At the PBEsol on HSE06 geometries level, a Tc-on-Al substitution in alpha-alumina [R-3c, rhombohedral] (charge -1, spin 1/2, about C3 symmetry, nucleus: O with 4 Al at 1.83 to 2.01 Å, 4.4 Å from the atom with the most spin, mean of 3 alike) shows an isotropic ¹⁷O hyperfine constant A_iso of -1.72 MHz, an axial component of the ¹⁷O hyperfine tensor, (A∥ − A_iso)/2 of -0.32 MHz, an electric quadrupole interaction constant eQV_zz/h of O-17 of 2.02 MHz and a N↑ − N↓ in the atom's Voronoi cell of 0.001 electrons.
According to DD-PBE0 on HSE06 geometries, a complex of a H interstitial defect and a Ta-on-Hf substitution in hafnium oxide (HfO2) [Pca2_1, orthorhombic] (charge -1, spin 1/2, about C1 symmetry, nucleus: O with 1 Ta at 2.13 Å and 3 Hf at 2.19 to 2.25 Å, 2.13 Å from the atom with the most spin) (remark: the electron may be partly the host's own) has an isotropic ¹⁷O hyperfine constant A_iso of 0.58 MHz, an axial component of the ¹⁷O hyperfine tensor, (A∥ − A_iso)/2 of -4.33 MHz, an electric quadrupole interaction constant eQV_zz/h of O-17 of 1.76 MHz and a N↑ − N↓ in the atom's Voronoi cell of 0.037 electrons.